A (010) slab of Co6FeMn5 in Cmmm (thickness t = 17.9 Å) was studied in DFT-r2SCAN, where its surface energy equals 2.41 J/m².
Within PET-OMat-S (machine-learned potential), Ta3Se4 in P6_3/m is found to have a volume of 22.0 Å³ per atom.